Nb₄N₃ (space group No. 139), migration of the B interstitial, along the migration path, B displaces a host N atom and occupies its site; RPBE on rescaled r2SCAN geometries (remark: not checked against measurements; a lower path may have been missed); migration energy E_m within the (001) plane excluding ZPE: 4.35 eV; diffusion barrier in the (001) plane with r2SCAN zero-point correction: 4.32 eV
Ni2Al3 (space group P-3m1), N migration by the interstitial mechanism; DFT-r2SCAN (remark: not checked against measurements; the lowest interstitial has a host atom off its site, which may take a high barrier to reach; in the undisturbed crystal it would dissolve less, bind to vacancies more strongly and perhaps move faster; the barrier within one plane is at rougher settings; one hop wasn't confirmed by a DFT saddle, so a barrier may be higher; reaching this path from the most stable site may cost more); migration energy E_m within the (001) plane excluding ZPE: 0.71 eV; zero-point-corrected activation energy for migration in the (001) plane: 0.68 eV
ZrB2 (space group P6/mmm), O migration by the interstitial mechanism; r2SCAN+rVV10 on rescaled r2SCAN geometries (remark: not checked against measurements); migration energy E_m within the (001) plane excluding ZPE: 1.05 eV; diffusion barrier in the (001) plane with r2SCAN zero-point correction: 1.02 eV
Pd₂Si (space group No. 189), migration of the He interstitial; PBEsol on rescaled r2SCAN geometries (remark: not checked against measurements); migration energy E_m within the (001) plane excluding ZPE: 1.52 eV; diffusion barrier in the (001) plane with r2SCAN zero-point correction: 1.52 eV
WSi₂ (space group No. 139), migration of the S interstitial; RPBE on rescaled r2SCAN geometries (remark: not checked against measurements); migration energy E_m within the (001) plane excluding ZPE: 1.11 eV; diffusion barrier in the (001) plane with r2SCAN zero-point correction: 1.09 eV